Pr<sub>6</sub>Fe<sub>13</sub>Ge (space group I4/mcm) / r²SCAN (remark: 4f moments left out) / net moment 0.0 μB per atom
TlTaBr<sub>6</sub> (space group F-43m) / rev-vdW-DF2 / net moment 0.0 μB per atom